When ordered PbS₀.₇₅Se₀.₂₅ in Imm2, #44 is calculated with PBE0@PBE, the calculated lowest direct bandgap is 2.021 eV.
We ran PBE on D03 Cu₃Al and found that its density is 7.184 g/cc, its mean nearest-neighbour distance is 2.537 Å, its unit cell dimension a is 5.860 Å and its Cu-site bond length averaged over the 8 nearest neighbours is 2.537 Å. As measured, it has a = 5.84 Å (β1, BiF3 type, listed for 300-600 C).
When ordered NbAs₀.₅P₀.₅ in Imm2, #44 ((001) plane strained biaxially by -2.25%, remaining dimensions unchanged) is calculated with LDA, the mean density of states in a window of roughly ±0.2 eV centred on EF is 0.175 states/eV per atom, the strain energy is 27.62 meV atom⁻¹ and the average in-plane stress (tensile positive) is -12.54 GPa.
We ran PBE on ordered In₀.₄Ga₀.₄Al₀.₂Sb in Imm2, #44 (+3% isotropic strain within the (001) plane) and found that its unit cell dimension a is 4.659 Å, its lattice parameter b is 23.24 Å, its c is 6.188 Å, its density is 4.981 g/cc, its mean nearest-neighbour distance is 2.757 Å and its shortest Al–neighbor distance in the first coordination shell is 2.736 Å.
We ran PBEsol on ordered Ga₀.₆₂₅Al₀.₃₇₅N in Cm, #8 (ordered, space group Cm, 58% unlike pairs) and found that its density is 5.099 g/cc, its mean nearest-neighbour distance is 1.908 Å, its unit cell dimension a is 10.24 Å, its lattice parameter b is 6.311 Å, its c is 7.482 Å and its lattice angle β of the conventional cell is 133.1 deg.
We ran PBEsol on ordered GaP₀.₆As₀.₄ in R3m, #160 and found that its volume is 21.1 A^3/atom.
When ordered Ba₀.₅Sr₀.₅ZrO₃ in Pmm2, #25 ((001) plane strained biaxially by +1.5%, remaining dimensions unchanged) is calculated with PBEsol (remark: doubtful), the mh* (harmonic average over directions) is 1.389 m0.
We ran LDA on Ti₃CN₂ in P3̄m1, #164 (+1.5% isotropic strain within the (0001) plane) and found that its frequency of the lowest Γ-point optical mode (negative values denote imaginary frequencies) is 183.4 cm^-1.
We ran PBEsol on cubic gallium nitride (+1.5% [111] uniaxial strain, lateral dimensions fixed) and found that its mean nearest-neighbour distance is 1.954 Å, its shortest Ga–neighbor distance in the first coordination shell is 1.954 Å and its longest Ga bond length in the first coordination shell is 1.966 Å.
When lithium indium telluride (LiInTe₂) in R3m, #160 (+2% isotropic strain within the (0001) plane) is calculated with PBEsol, the unit cell dimension a is 4.598 Å, the c is 21.35 Å, the density is 4.806 g/cc, the mean nearest-neighbour distance is 2.724 Å, the shortest In–neighbor distance in the first coordination shell is 2.687 Å and the longest In bond length in the first coordination shell is 2.918 Å. Measurements on unstrained LiInTe2 (tetragonal, I-42d) find a density of 4.87 g/cm³.
We ran vdW-DF-cx on Cd2HfSnO6 in I4/m (remark: doubtful: it includes the strain energy of another functional's geometry) and found that its enthalpy of formation is -2.04 eV atom⁻¹.
We ran PBEsol on Pb₆Ge₅Sn in P3m1, #156 and found that its mean density of states in a window of roughly ±0.4 eV centred on EF is 0.509 states/eV per atom.